Computed values

With r2SCAN, we obtain for Sr2WCO6 in P-1 a bulk modulus of 136 GPa.
Calculations on In3Ga3As4Sb2 in No. 156 with PBEsol yield a lowest optical phonon at the zone centre (negative if imaginary) of 25.43 cm⁻¹, a mean lattice thermal conductivity at 300 K of 7.594 W/(m K), a lattice thermal conductivity across the c axis at 300 K of 8.835 W/(m K) and a mean lattice thermal conductivity at 300 K with a single isotope of each element of 7.640 W/(m K).
With rVV10, we obtain for KVOBr3Cl in No. 1 (remark: doubtful) a mean electron mass of 2.56 m_e.
Calculations on Ca6HfSe2S6 in No. 225 with r2SCAN yield a lowest optical phonon at the zone centre (negative if imaginary) of 85.24 cm⁻¹.
With HSEsol, we obtain for Yb6LuScO2 in No. 225 a calculated band gap of 0.00 eV.
Calculations on In2Ga2P3Sb in No. 35 with AK13 yield a hole mass (harmonic mean over directions) of 0.218 m_e.
Calculations on ZnSiO3 in R3c with HSE06 (remark: without LO-TO splitting) yield a top optical phonon of 852 cm-1.
With HSE06, we obtain for Pd6InSb in No. 187 (remark: doubtful: it includes the strain energy of another functional's geometry) an energy of formation of -0.61 eV/atom.
Calculations on K2NaLiSSe in No. 25 (+1% biaxial strain in the (100) plane, other dimensions held) with PBEsol (remark: without LO-TO splitting) yield a top optical phonon of 293 cm-1.
With PET-OMat-S+D3(BJ) (machine-learned potential), we obtain for NaBaAs in F-43m a volume of 34.1 Å³/atom.
In experiments on unstrained MoC0.5 (alloy, β, hexagonal, P63/mmc), the band gap is 0 eV (a metal, no gap). With mBEEF, we obtain for CMo2 in No. 164 (-0.75% biaxial strain in the (10-10) plane) a calculated band gap of 0.00 eV.
With HISS, we obtain for Mg2La2Pd in I4/mmm a lowest optical phonon at the zone centre (negative if imaginary) of 53.17 cm⁻¹.
With HSE06+D3, we obtain for OsO4 in No. 121 (at 6 GPa) a lowest optical phonon at the zone centre (negative if imaginary) of 157.5 cm⁻¹.
Calculations on TiAgAl2 in No. 123 with r2SCAN yield a bulk modulus of 117 GPa.
With LDA, we obtain for Mg2YSnN in No. 123 (remark: doubtful: it includes the strain energy of another functional's geometry) an energy of formation of -0.90 eV/atom.
With PBEsol, we obtain for Zr2Nb2Pd in I4/mmm a phonon-limited resistivity at 300 K of 27.1 μΩ cm.